First-principles data

At the transition-state theory on PBEsol level, the W monomer at an A step (square microfacet) on Ru(0001) (remark: the same calculation in r2SCAN+rVV10 missed its lab check on barriers; the adatom is metastable, as it's lower once it enters or rearranges the surface) shows an edge-diffusion jump rate per path along the base of the step at 25 °C of 3e-09 s⁻¹, an edge-diffusion jump rate per path along the base of the step at 100 °C of 5.1e-05 s⁻¹, an edge-diffusion jump rate per path along the base of the step at 250 °C of 3.4 s⁻¹ and an edge-diffusion jump rate per path along the base of the step at 400 °C of 1600 s⁻¹.

According to ωB97X-D3(BJ), gaseous CoCl2⁻ (triplet, anion of: cobalt dichloride) has a Hirshfeld charge of the cobalt atom of -0.10 e, a net charge on each Cl atom from Hirshfeld population analysis of -0.45 e, a Co Hirshfeld spin population of 1.92 and a Hirshfeld atomic spin population of each Cl of 0.04.

According to ωB97M-V//r²SCAN+rVV10, the reaction N-BCl2* + NH3 → N-BCl(NH2)* + HCl (co-reactant's ligand exchange; following N-H* + BCl3 → N-BCl2* + HCl; the grafted B is bonded to one NH of the surface) on β-Si3N4 (0001) surface with NH2 and NH densities of 6.0 and 6.0 nm⁻², respectively (1.50 nm² surface cell) (remark: not checked against measurements) has a ΔE_ads before reaction (negative if bound) of -0.89 eV, an E_rxn (separated products vs. separated reactants) of -0.10 eV, a reaction energy to the adsorbed product state, referenced to the separated reactants, before desorption of -1.15 eV and a product desorption energy of 1.06 eV.

According to r²SCAN+rVV10//rev-vdW-DF2, the reaction Al(C2H5)3Br* → Al(C2H5)2Br* + C2H5* on Al-terminated Al3Ta(110) (remark: this method puts whole depositions too far uphill) has a reaction energy with each species adsorbed separately of -0.72 eV.

At the ωB97X-D3(BJ) level, gaseous PH2(NCO)⁺ (doublet, cation of: (isocyanato)phosphine) shows a zero-point vibrational energy of 0.864 eV, a lowest harmonic vibrational frequency of 106 cm-1 and a highest vibrational frequency in the harmonic approximation of 2545 cm-1.

According to r²SCAN+rVV10, polar orthorhombic (Pca21) HfO2 with Gd on 12.5% of the cation sites and compensating vacancies on 3.12% of the O sites (stress-free, one quasi-random Hf28Gd4O62 cell) has a Gd effective coordination number of 6.8, an average first-shell bond length of Gd of 2.317 Å, a Hf effective coordination number of 6.5, an average first-shell bond length of Hf of 2.125 Å, an O effective coordination number of 3.3 and an average first-shell bond length of O of 2.138 Å.

At the DD-RSH-CAM level, Ru_Sb in alpha-antimony telluride shows a minimum Ru–Te interatomic distance in charge state -1 of 2.67 Å and a displacement of Ru from the lattice site in charge state -1 of 0.31 Å.

At the PBEsol (partly with r²SCAN force constants) + T-matrix and Boltzmann transport level, P_Si in 4H-silicon carbide [P6_3mc] (4H phase, silicon k position, q = +1, 1×10²⁶ defects/m³, no scattering by free electrons or holes) (remark: the same calculation in r2SCAN missed its lab check on dopants that give free carriers; the defect's scattering is probably a little low) shows a phonon thermal conductivity normal to the c-axis at 300 K of 435 W/(m·K) and a lattice thermal conductivity along the c axis at 300 K of 355 W/(m·K).